Calculated properties

With DFT (r2SCAN), we obtain for an In atom (with a share of the trapped electrons; neighbours O at 2.16, 2.20, 2.29, 2.40 and 2.55 Å; nearest metal Zn at 2.65 Å; 5.23 Å from the defect) at interstitial H (charge -1; as a hydroxyl; nearest metals Ga at 2.4 Å, Ga at 2.6 Å, Ga at 2.6 Å, Zn at 2.7 Å and Zn at 2.8 Å) in amorphous indium gallium zinc oxide with an atomic ratio of In:Ga:Zn = 1:1:4 (remark: such values missed their lab check, which had only other elements; a learned potential made the glass; it may ionize in a larger cell; metals trap two of the electrons, and in HSE06 such forms are almost never as stable as charge +1; includes a lasting rearrangement of the glass) a quadrupole coupling C_Q of ¹¹⁵In of -246 MHz and a field-gradient asymmetry η of 0.60.
Calculations on an In atom (bonded to 5 O; 3.76 Å from the defect) at interstitial H (charge -1; as H on metal; nearest metals In at 1.8 Å, In at 1.8 Å, In at 3.2 Å, In at 3.5 Å and In at 3.6 Å) in a-InZnO (In:Zn = 2:1) with DFT (r2SCAN) (remark: such values missed their lab check, which had only other elements; a learned potential made the glass; usually not the lowest form at this charge; includes a lasting rearrangement of the glass) yield a quadrupole coupling C_Q of ¹¹⁵In of -118 MHz and a field-gradient asymmetry η of 0.47.
Calculations on an In atom (bonded to 6 O at 2.15 to 2.49 Å) in amorphous In₂O₃ (a-In₂O₃) (quenched sample no. 6, free of defects) with HSE06 on r²SCAN geometries (remark: such values missed their lab check, which had only other elements; a learned potential made the glass) yield a quadrupole coupling C_Q of ¹¹⁵In of 176 MHz.
Calculations on an In atom (bonded to 6 O at 2.11 to 2.29 Å) in a-InZnO (In:Zn = 5:1) (quenched sample no. 6, free of defects) with DFT (r2SCAN) (remark: such values missed their lab check, which had only other elements; a learned potential made the glass) yield a quadrupole coupling C_Q of ¹¹⁵In of -191 MHz and a field-gradient asymmetry η of 0.30.
With DFT (r2SCAN), we obtain for an In atom (bonded to 6 O; 3.87 Å from the defect) at an O vacancy with one H 4.1 Å away (charge -1; as H on metal; the missing O was bonded to 2 In and 2 Zn; the metals nearest to the vacant site are Zn at 1.6 Å, In at 1.8 Å, In at 2.5 Å, In at 3.1 Å and Zn at 3.3 Å) in a-InZnO (In:Zn = 1:1) (remark: such values missed their lab check, which had only other elements; a learned potential made the glass; metals trap two of the electrons, and in HSE06 such forms are almost never as stable as charge +1) a quadrupole coupling C_Q of ¹¹⁵In of 196 MHz and a field-gradient asymmetry η of 0.57.
Calculations on an In atom (bonded to 6 O at 2.10 to 2.32 Å) in amorphous indium gallium zinc oxide with an atomic ratio of In:Ga:Zn = 1:1:2 (quenched sample no. 8, free of defects) with DFT (r2SCAN) (remark: such values missed their lab check, which had only other elements; a learned potential made the glass) yield a quadrupole coupling C_Q of ¹¹⁵In of -129 MHz and a field-gradient asymmetry η of 0.73.
With LAK on r²SCAN geometries, we obtain for an In atom (bonded to 6 O; 3.31 Å from the defect) at interstitial H (charge -1; as H on metal; nearest metals Zn at 1.7 Å, Zn at 1.9 Å, Zn at 2.5 Å, Zn at 2.8 Å and Zn at 3.1 Å) in amorphous indium gallium zinc oxide with an atomic ratio of In:Ga:Zn = 2:1:3 (remark: such values missed their lab check, which had only other elements; a learned potential made the glass; usually not the lowest form at this charge; includes a lasting rearrangement of the glass) a quadrupole coupling C_Q of ¹¹⁵In of -116 MHz.
With HSE06 on r²SCAN geometries, we obtain for an In atom (bonded to 4 O and 2 H; to 5 O without the defect; 1.93 Å from the defect) at an O vacancy holding two H (charge 0; as two H on metals; the missing O was bonded to 3 In; nearest metals In at 2.1 Å, In at 2.2 Å, In at 2.2 Å, In at 3.0 Å and In at 3.4 Å) in amorphous indium gallium zinc oxide with an atomic ratio of In:Ga:Zn = 4:1:1 (remark: such values missed their lab check, which had only other elements; a learned potential made the glass) a quadrupole coupling C_Q of ¹¹⁵In of 312 MHz.